With r²SCAN+rVV10, we obtain for the reaction O-H* + MoO2(acac)2 → O-MoO2(acac)* + Hacac (MoO2(acac)2 = bis(acetylacetonato)dioxomolybdenum) on amorphous TiO2 with 4.1 OH per nm² (1.46 nm² cell) (remark: this method missed its lab check on barriers; a lower path may exist; a lower, reacted state exists; one patch of a glass that a learned potential made; the saddle may be that of another motion) a reaction barrier from the adsorbed state of 0.88 eV.